Formula & Space group & Theory & Directionally averaged hole effective mass (harmonic mean) [m_e] \\
\hline
Ga$_2$SeI$_4$ & I4/mmm, tetragonal & r²SCAN & 0.661 \\